First-principles data

compound & system & theory & remark & result \\
\hline
H-terminated Si(001)-(2×1) & reaction SiH2(g) + H* → SiH3* (insertion in a surface bond) at a surface Si atom, 2.36 nm² simulation cell & r²SCAN+rVV10 & not checked against measurements; no saddle was found & activation energy from the start of the reaction path 0.00 eV \\
gaseous GaCl(OMe)⁻ & singlet, anion of: chloro(methoxo)gallium & ωB97X-D3(BJ) & - & ZPE correction 1.130 eV; minimum harmonic frequency ω$_{min}$ 56 1/cm; highest harmonic frequency 3050 1/cm \\